Q: What does optB88-vdW//rev-vdW-DF2 give for the reaction CH3CH2OH* → CH3CH2O* + H* on Ru(0001) precovered with 1.3 PhEt per nm² (1.59 nm² cell, PhEt: ethylbenzene) (remark: the same calculation in rev-vdW-DF2 missed its lab check on clean surfaces' barriers; the clean surface's cell may differ in width)?
A: The difference in gas-referenced transition-state energy between the covered and clean surfaces (covered − clean) is 0.07 eV.

Task: estimate the r2SCAN+rVV10//rev-vdW-DF2 result for the reaction SiH* → H* + Si* on Ir(211) precovered with 14.6 F per nm² (1.09 nm² cell) (remark: the same calculation in rev-vdW-DF2 missed its lab check on clean surfaces' barriers; the layer has a lower arrangement that the search missed; the layer rearranges into a higher form than its reference, and a lower one may exist; a reactant or product has no intact minimum).
Answer: difference in gas-referenced transition-state energy between the covered and clean surfaces (covered − clean) 3.27 eV

Task: estimate the RPBE//rev-vdW-DF2 result for the reaction SiH3I* → SiH3* + I* on Si-terminated C54-TiSi2(111) precovered with 15.4 Si per nm² (1.36 nm² cell) (remark: the surface itself rearranges; the layer is metastable; the clean surface's value is doubtful).
Answer: difference in gas-referenced transition-state energy between the covered and clean surfaces (covered − clean) 0.05 eV

Task: estimate the RPBE//rev-vdW-DF2 result for the reaction AlCl* → Al* + Cl* on Al/Ni-terminated NiAl(110) precovered with 10.7 O per nm² (0.94 nm² cell) (remark: the surface itself rearranges; only an estimate, as no saddle converged; the clean surface's value is doubtful; the top lies below the separated reactants or products).
Answer: difference in gas-referenced transition-state energy between the covered and clean surfaces (covered − clean) -1.66 eV

Q: What does r2SCAN+rVV10//rev-vdW-DF2 give for the dissociation of SiI<sub>4</sub>* into SiI<sub>3</sub>* and I* on the Si-terminated (112) surface of tetragonal MoSi<sub>2</sub> precovered with 7.3 Si/nm² (periodic surface cell of 1.24 square nanometres) (remark: the same calculation in rev-vdW-DF2 missed its lab check on clean surfaces' barriers; the search may have missed a lower arrangement of the layer; the clean surface was searched harder than the layer; it binds differently on the clean surface; the clean surface's value is doubtful)?
A: The difference in gas-referenced transition-state energy between the covered and clean surfaces (covered − clean) is 0.89 eV.

Q: What does r2SCAN+rVV10//rev-vdW-DF2 give for the reaction MoCp(CO)2* → Mo(CO)2* + (Cp)* on Mo(110) precovered with 11.4 O per nm² (1.75 nm² cell) (remark: the same calculation in rev-vdW-DF2 missed its lab check on clean surfaces' barriers; the layer has a lower arrangement that the search missed; the barrier may be far too high, as the path may not begin at the reactant's lowest pose; the clean surface's cell may differ in width)?
A: The difference in gas-referenced transition-state energy between the covered and clean surfaces (covered − clean) is 4.26 eV.

Q: What does rev-vdW-DF2 give for RhH(PF<sub>3</sub>)<sub>4</sub>* → RhH(PF<sub>3</sub>)<sub>3</sub>* + PF<sub>3</sub>* on Rh(111) precovered with 5.1 P atoms/nm² (periodic surface cell of 1.57 square nanometres) (remark: this method missed its lab check on clean surfaces' barriers; it binds differently on the clean surface; the clean surface's cell may differ in width; the clean surface's value is doubtful)?
A: The difference in gas-referenced transition-state energy between the covered and clean surfaces (covered − clean) is 1.63 eV.

Q: What does RPBE//rev-vdW-DF2 give for the reaction Cu(dmap)2* → Cu(CH3N(CH3)CH2CH(CH2)O)(dmap)* + H* on Al-terminated θ-CuAl2(001) precovered with 21.9 Cu per nm² (1.83 nm² cell, dmap: 1-dimethylamino-2-propoxide) (remark: the layer has a lower arrangement that the search missed; the barrier may be far too high, as the path may not begin at the reactant's lowest pose; the surface itself rearranges; the layer rearranges into a lower form than its reference; the layer is metastable; it binds differently on the clean surface)?
A: The difference in gas-referenced transition-state energy between the covered and clean surfaces (covered − clean) is 0.94 eV.